## Ti4GaSiC2 [P-6m2], neutral Si on the C site (Si_C), relative to the pure elements, supercell of 32 atoms
LDA results
remark: doubtful: it includes the strain energy of another functional's geometry
formation energy: 3.24 eV

## FeCo2Ni2 [R-3m]
PBEsol results
formation energy: 0.00 eV per atom